Calculated properties

At the r²SCAN+rVV10 level, AuAlGeSe4 in I-4 shows a magnetic moment per atom of 0.00 μ_B/atom.
According to r²SCAN+rVV10, SrAuSF in Cmme has a magnetic moment per atom of 0.00 μ_B/atom.
According to r²SCAN+rVV10, Ba2CuP2 in C2/m has a magnetic moment per atom of 0.00 μ_B/atom.
At the r²SCAN+rVV10 level, Nb2CAs MAX phase shows a magnetic moment per atom of 0.00 μ_B/atom.
According to r2SCAN, LuNiGe2 in Cmcm has a magnetic moment per atom of 0.00 μ_B/atom.
According to r²SCAN+rVV10, InSeCl in P21/m has a magnetic moment per atom of 0.00 μ_B/atom.
According to r2SCAN, HfBeB in P63/mmc has a magnetic moment per atom of 0.00 μ_B/atom.
At the HSE06 level, Sr2ScAsS2 in I4/mmm shows a magnetic moment per atom of 0.00 μ_B/atom.